DFT results

hydroxylated m-ZrO2(001) at a bridging OH coverage of 7.5 nm⁻², surface O atom (bonded to 2 Zr, and to Hf of the adsorbate; level with the adsorbate-free surface's top heavy atom; one of 2 alike) beside reacted Hf(NMe2)4 (turned into C8H26HfN4 (with H2 from the slab, on O)), coverage 0.93 per nm²
functional: r2SCAN+rVV10
remark: other products may be lower
shortest O–Zr bond: 2.08 Å
longest O–Zr bond length: 2.25 Å
surface–adsorbate O–Hf bond length: 2.02 Å